{"formula": "La2C", "sg": "P-3m1", "case": "lattice fixed to that of Y2C", "xc": "DFT-r2SCAN", "theoretical energy gap [eV]": 0.00}
{"formula": "Zr2CSi", "sg": "P6_3/mmc", "xc": "PBEsol+SOC", "theoretical energy gap [eV]": 0.00}
{"formula": "BaPtTlSn2", "sg": "Imm2", "xc": "DFT-r2SCAN", "theoretical energy gap [eV]": 0.00}
{"formula": "Nb4N3", "sg": "R-3m", "xc": "rev-vdW-DF2", "theoretical energy gap [eV]": 0.00, "measured": "Nb4N3 (tetragonal, I4/mmm): band gap 0 eV (a metal, no gap)"}
{"formula": "MgBeGe2P4", "sg": "I-4", "xc": "DFT-HSE06", "theoretical energy gap [eV]": 1.96}
{"formula": "ordered Sc0.5Al0.5N", "sg": "P3m1", "case": "biaxial ε_∥ = +1%, (11-20) plane", "xc": "DFT-r2SCAN", "theoretical energy gap [eV]": 3.50}
{"formula": "Ga3AlPAs3", "sg": "P3m1", "xc": "optB88-vdW", "theoretical energy gap [eV]": 0.54}
{"formula": "Zn3CoN", "sg": "P4/mmm", "case": "+2% uniaxial strain along [001], other dimensions held", "xc": "DFT-r2SCAN", "theoretical energy gap [eV]": 0.00}
{"formula": "ordered In0.25Ga0.25Al0.5P", "sg": "Cm", "case": "biaxial ε_∥ = -4.5%, (001) plane", "xc": "r2SCAN+D3(BJ)", "theoretical energy gap [eV]": 1.26}
{"formula": "HfZr2", "sg": "P6/mmm", "case": "biaxial ε_∥ = -1%, (0001) plane", "xc": "rev-vdW-DF2", "theoretical energy gap [eV]": 0.00, "measured": "unstrained HfZr2 (phase not stated): band gap 0 eV (a metal, no gap)"}
{"formula": "CsCa4As3", "sg": "P4/mmm", "xc": "DFT-r2SCAN", "theoretical energy gap [eV]": 0.89}
{"formula": "Hf3Si2", "sg": "P4/mbm", "case": "biaxial ε_∥ = +1%, (001) plane", "xc": "DFT-r2SCAN", "theoretical energy gap [eV]": 0.00}
{"formula": "Ti2Si5C7", "sg": "R3m", "xc": "DFT-HSE06", "theoretical energy gap [eV]": 1.76}
{"formula": "NaAl2S3I", "sg": "Cm", "xc": "RS-DDH", "theoretical energy gap [eV]": 4.30}
{"formula": "Ga3BP4", "sg": "P-4m2", "case": "biaxial ε_∥ = +0.75%, (001) plane", "xc": "DFT-r2SCAN", "theoretical energy gap [eV]": 0.89}
{"formula": "In4NPAs2", "sg": "I-4", "xc": "DFT-HSE06", "theoretical energy gap [eV]": 0.20}